Computed values

When an F atom (in BF2; bonded to B; one of 2 alike) of reacted BF3 (split into CH3BF2 (with CH3 from the slab, with no bond to the surface) and F (on Si)) on fully CH3-functionalized Si(111), one CH3 per top-layer atom (areal coverage of 0.87 per square nanometer) is calculated with r2SCAN+rVV10 (remark: other products may be lower), the internuclear distance of the fluorine-boron bond is 1.33 Å and the z coordinate relative to the highest non-hydrogen atom of the slab without adsorbate is 2.1 Å.
We ran r2SCAN+rVV10 on an F atom (bonded to B, and to Al of the surface) of intact adsorbed BF3 on bare α-Al2O3(0001) (coverage 0.73 per nm²) (remark: partly dissociated, with a bond stretched by over 18%) and found that its internuclear distance of the fluorine-boron bond is 1.63 Å, its F–Al(surf) bond length is 1.76 Å and its z coordinate relative to the highest non-hydrogen atom of the slab without adsorbate is 2.1 Å.